Computed values

amorphous multicomponent oxide with In, Ga and Zn cations in a mole ratio of 1:4:1, O atom (bonded to 3 Ga; 2.93 Å from the defect) at an O vacancy (charge +2; the missing O was bonded to 3 Ga; nearest metals Ga at 2.4 Å, Ga at 2.8 Å, Ga at 2.9 Å, Ga at 3.2 Å and Ga at 3.3 Å); HSE06 on r2SCAN geometries (remark: such values missed their lab check; a learned potential made the glass; includes a lasting rearrangement of the glass); NQCC C_Q for ¹⁷O 4.88 MHz
reaction AlH3(N(CH3)3)* → AlH3* + N(CH3)3* on Al-terminated Al3Ti(110) precovered with 6.4 I per nm², 1.4 nm² cell; optB88-vdW//rev-vdW-DF2 (remark: the same calculation in rev-vdW-DF2 missed its lab check on clean surfaces' barriers; the layer has a lower arrangement that the search missed; any barrier to entering the layer is left out; only an estimate, as no saddle converged); transition-state energy relative to the gas-phase reactant -0.27 eV
zinc-blende gallium phosphide (No. 216), gallium-site mercury (HgGa), charge 0, spin 1/2, about Cs symmetry, nucleus: Ga with 4 P at 2.34 to 2.37 Å, 2.34 Å from the atom with the most spin, mean of 2 alike; DD-PBE0 on HSE06 geometries (remark: probably depends on the cell's size; sensitive to the k-mesh); net spin within the atom's Voronoi cell 0.004 electrons
gaseous CuCp(py), name: (cyclopentadienyl)(pyridine)copper; binary-encounter-Bethe (BEB) theory on G0W0 levels//ωB97X-D3(BJ) (remark: not checked against measurements); ionization rate constant Kiz for Maxwellian electrons at Te = 2 eV 1.8e-15 m³/s; ionization rate constant Kiz for Maxwellian electrons at Te = 3 eV 9.5e-15 m³/s; ionization rate constant Kiz for Maxwellian electrons at Te = 5 eV 4.7e-14 m³/s; ionization rate constant Kiz for Maxwellian electrons at Te = 10 eV 2.2e-13 m³/s
the reaction CuO(cod)* → CuO* + cod* on Cu(111), cod: 1,5-cyclooctadiene; rev-vdW-DF2 (remark: this method puts whole depositions too far uphill); reaction energy E_rxn, non-interacting separate adsorbates 1.11 eV
HfZrO4 (HZO) (No. 7), defect pair of hafnium-site silicon and hafnium-site gallium (SiHf–GaHf), polar orthorhombic phase, Hf and Zr in alternate (001) planes, charge -1, C1 symmetry, local vibrational mode: the 2nd highest of 3, mainly a stretch of O-Si; r²SCAN (remark: its lab check passed, but had no case like this); change in harmonic wavenumber when the defect's silicon-28 atom is replaced by silicon-30 -4.9 cm⁻¹; Δω_harm (¹⁶O → ¹⁸O at an O site 1.66 Å from the defect Si) -26.7 cm⁻¹
gas-phase ligand exchange Ni(Me-amd)2 + BH3 → NiH(Me-amd) + BH2N(C(CH3)(NCH3))(CH3), Me-amd: N,N'-dimethylacetamidinate; ωB97M-V//ωB97X-D3(BJ) (remark: not checked against measurements; spin-contaminated); relative enthalpy ΔH of the singlet TS in step 2 of 2 at 298 K (separated reactants as zero) -101.1 kJ/mol
fluorinated (001) surface of monoclinic HfO2 with a bridging F coverage of 7.6 nm⁻², Br atom (bonded to H, and to Hf of the surface) of intact adsorbed HBr, coverage 0.95 per nm²; HSE06 ΔSCF on r2SCAN+rVV10 geometries (remark: its lab check passed, but had no case like this; one of several forms of this termination; the surface is metastable, as it has a lower form; at best metastable, as a reacted form is lower); Br 3d5/2 core ionization energy (relative to the vacuum level of the surface with no adsorbate, calibrated using one experimental peak) 77.02 eV
planar-constrained hexagonal h-Zn0.67Mg0.33O doped with Y on 12.5% of cation sites and charge-balanced by 6.25% cation vacancies, stress-free, one quasi-random Zn23Mg16Y6O48 cell; r2SCAN+rVV10 (remark: not checked against measurements); energy difference from the wurtzite phase, E − E_wurtzite 14.6 meV per formula unit
the reaction Al(C2H5)* → Al* + C2H5* on Al/Cu-terminated η2-CuAl(001) (axes b < c < a); rev-vdW-DF2 (remark: this method puts whole depositions too far uphill); reaction energy E_rxn, non-interacting separate adsorbates -0.22 eV
aqueous cleavage of the Si-B bond of SiH2(OH)-BH3⁻ (a cluster model of boron-doped silicon) by water (helped by NH3), 3 further explicit waters, etchant at 1 mol/L, direct path with no adduct; DLPNO-CCSD(T)/CBS//B3LYP-D4 plus ωB97M-V/SMD solvation (remark: this method missed its lab check); Gibbs free energy barrier at 25 °C (largest rise from the reactants or any preceding minimum) 152.3 kJ/mol; log10 of the Eyring rate constant per bond (s⁻¹) at 25 °C and 1 M etchant -13.9
missing oxygen atom near the interface of o-HfO2(100) on a-SiO2, 5.7 Å into the orthorhombic HfO2 from interface 2, at a site bonded to 3 Hf; TASK (remark: one site in one model; a metastable level in HSE06; the same calculation in HSE06 missed its lab check); thermodynamic transition level (0/-1) with respect to the valence band maximum of orthorhombic HfO2 4.95 eV; thermodynamic transition level (-1/-2) with respect to the valence band maximum of orthorhombic HfO2 4.83 eV
Al3InAs4 (No. 215), indium-site barium (BaIn), an ordered alloy; HSE (remark: not checked against measurements); ZPL position for electron capture by a center of charge 0 1.29 eV; Franck–Condon relaxation energy on electron trapping by the 0 charge state 0.25 eV; average phonon energy ⟨ħω⟩ for electron trapping at a defect of charge 0 23 meV; classical electron capture barrier for charge state 0 1.08 eV; PL peak position for radiative electron capture by the 0 charge state 1.04 eV; emission linewidth at 300 K for electron capture by the 0 charge state 0.28 eV
alpha-alumina, defect pair of interstitial copper and aluminum-site zinc (Cu_{i}–Zn_{Al}), charge +1, spin 1/2, about C1 symmetry, nucleus: O with 3 Al at 1.85 to 2.03 Å, 1 Cu at 1.96 Å and 1 Zn at 2.13 Å, 1.96 Å from the atom with the most spin; HSE; ¹⁷O principal hyperfine coupling constant (smallest in magnitude) -18.4 MHz; intermediate-magnitude principal value of the ¹⁷O hyperfine tensor -18.5 MHz; principal component of A(¹⁷O) with the largest absolute value -60.7 MHz; core correction A1c to the ¹⁷O Fermi-contact hyperfine coupling 10.7 MHz
cubic lanthanum oxide (No. 206), oxygen-site nitrogen (NO); HSE (remark: this charge state isn't settled); closest nitrogen–oxygen distance, charge state +5 1.25 Å; Δr(N) from the lattice site, q = +5 2.43 Å; closest nitrogen–oxygen distance, charge state +4 1.35 Å; Δr(N) from the lattice site, q = +4 2.38 Å; closest nitrogen–oxygen distance, charge state +2 1.37 Å; Δr(N) from the lattice site, q = +2 1.88 Å
HfO2(001) thin-film capacitor (monoclinic P21/c phase, Rh(110) electrodes, short-circuited), 8 cation planes thick, clamped to the polar phase's lattice, twofold axis a along the polar phase's long axis, fcc Rh strained to fit the film, abrupt single-domain model; PBEsol with a finer k-mesh on r2SCAN+rVV10 geometries (remark: not checked against measurements); energy difference ΔE with respect to the equivalent polar-film capacitor -53 meV per formula unit